r2SCAN+SOC run on Ca2Cu4GaSi3 in #115, neutral Cu-site vacancy (V(Cu)) (site 3 of 3), 30-atom cell, from the pure elements (remark: doubtful: it includes the strain energy of another functional's geometry) finished: formation energy = 0.94 eV
r²SCAN run on CaInO2Cl in #12, neutral Cl-site vacancy (V(Cl)), 30-atom cell, from the pure elements finished: formation energy = 4.49 eV
r²SCAN run on Ti5In2Sb in #139, neutral Sb-on-Ti antisite (Sb(Ti)) (next to 4 In, 2 Sb and 6 Ti), 32-atom cell, from the pure elements finished: formation energy = 1.08 eV
PET-OMat-S (machine-learned potential) run on Ag2Cu7Al3 in Imm2, neutral Cu vacancy (site 2 of 4), 36-atom cell, from the pure elements finished: formation energy = 0.72 eV
SevenNet-0 (machine-learned potential) run on Sr3GeSe4 in #31, neutral O interstitial defect (O(i)), 32-atom cell, from the pure elements finished: formation energy = -1.44 eV
BLYP run on K5PtAuO2 in #123, neutral H interstitial defect (H(i)), 36-atom cell, from the pure elements (remark: doubtful: it includes the strain energy of another functional's geometry) finished: formation energy = 0.18 eV
LDA run on Li2TaNbO6 in Pmm2, neutral Nb-on-Ta antisite, 40-atom cell, from the pure elements (remark: doubtful: it includes the strain energy of another functional's geometry) finished: formation energy = 0.46 eV
r²SCAN run on Mg3ScPt12 in #123, neutral Pt-site vacancy (V(Pt)) (site 2 of 5), 32-atom cell, from the pure elements finished: formation energy = 1.86 eV
LDA run on Sc5Co2Au in Fmmm, neutral Co vacancy (site 2 of 2), 32-atom cell, from the pure elements (remark: doubtful: it includes the strain energy of another functional's geometry) finished: formation energy = 1.63 eV
vdW-DF3-opt1 run on Sc2InAl5N8 in #6, neutral N-site vacancy (V(N)) (site 5 of 8), 32-atom cell, from the pure elements (remark: doubtful: it includes the strain energy of another functional's geometry) finished: formation energy = 2.63 eV
MS-PBEl run on Hf2ZrS4Te2 in #164, neutral Te-on-S antisite (Te(S)) (next to 3 Hf), 36-atom cell, from the pure elements (remark: doubtful: it includes the strain energy of another functional's geometry) finished: formation energy = 1.42 eV
r2SCAN+SOC run on RuCu2O5 in #12, neutral Cu-on-Ru antisite (Cu(Ru)), 32-atom cell, from the pure elements (remark: doubtful: it includes the strain energy of another functional's geometry) finished: formation energy = 3.40 eV
SevenNet-0 (machine-learned potential) run on Mg2ZnGa9 in #123, neutral interstitial Mg (Mg(i)), 24-atom cell, from the pure elements finished: formation energy = -0.26 eV
r²SCAN run on Ca2PtO4 in Pbam, neutral O vacancy (next to 4 Ca and 1 Pt), 28-atom cell, from the pure elements finished: formation energy = 3.83 eV
SCAN+rVV10 run on NaSr4B3N6 in #229, neutral interstitial Sr (Sr(i)), 28-atom cell, from the pure elements (remark: doubtful: it includes the strain energy of another functional's geometry) finished: formation energy = 5.87 eV
r2SCAN+D3(BJ) run on In3Ga2AlSb6 in #3, neutral O interstitial defect (O(i)), 24-atom cell, from the pure elements finished: formation energy = -2.23 eV
r²SCAN run on Sn3SbBi3 in #2, neutral Sn-site vacancy (V(Sn)) (site 2 of 3), 28-atom cell, from the pure elements finished: formation energy = 0.50 eV
r2SCAN+SOC run on Y3Pt2Au3 in #157, neutral interstitial Au (Au(i)), 24-atom cell, from the pure elements (remark: doubtful: it includes the strain energy of another functional's geometry) finished: formation energy = -0.09 eV
PET-OMat-S (machine-learned potential) run on Zr2PdNi3Al2 in P3m1, neutral Ni-on-Al antisite (next to 6 Ni), 32-atom cell, from the pure elements finished: formation energy = 1.40 eV
HSE06 run on Ge3Si7C2 in #156, neutral interstitial C (C(i)), 36-atom cell, from the pure elements (remark: doubtful: it includes the strain energy of another functional's geometry) finished: formation energy = 1.40 eV
MACE-MPA-0 (machine-learned potential) run on Cr4AlTe8 in #216, neutral Te-site vacancy (V(Te)) (3-fold site), 26-atom cell, from the pure elements finished: formation energy = 1.65 eV
PET-OMat-S (machine-learned potential) run on WMo3Se6Te2 in #187, neutral Xe interstitial defect (Xe(i)), 36-atom cell, from the pure elements (remark: doubtful: it includes the strain energy of another functional's geometry) finished: formation energy = 3.44 eV
r²SCAN run on FrMnO6At in #149, neutral interstitial Fr (Fr(i)), 27-atom cell, from the pure elements (remark: not the ground state) finished: formation energy = -2.21 eV
PET-OMAD-S+D3(BJ) (machine-learned potential) run on Sn5S6Se4 in #164, neutral S-site vacancy (V(S)) (site 2 of 3), 45-atom cell, from the pure elements finished: formation energy = 1.89 eV